At the DFT (PBEsol) level, rubidium iron fluoride (RbFeF6) in R-3m, No. 166 (spins parallel) shows a volume of 15 Å³/atom. According to DFT (PBEsol), YZnGa intermetallic in Imm2, No. 44 has a volume of 19 Å³/atom. At the DFT (r2SCAN) level, magnesium tin oxide (MgSnO3) in P4/mbm, No. 127 shows a volume of 12 Å³/atom. At the DFT (r2SCAN) level, VMnCoNi intermetallic in Pmmm, No. 47 (remark: doubtful: it relaxed to a cell whose proportions differ from the given one's by over 8%) shows a volume of 12 Å³/atom.